DFT results

According to PBEsol on rescaled r2SCAN geometries, a free-standing 3.02 nm thick (0001) film of MoP (space group P-6m2) (19 atomic layers, both faces Mo-terminated, with 5.5 O atoms/nm² adsorbed in an ordered layer on the top face) (remark: not checked against measurements) has an oxygen adsorption energy ΔE_ads per adatom (referenced to ½ O2, negative if favorable, without zero-point correction) of -4.37 eV.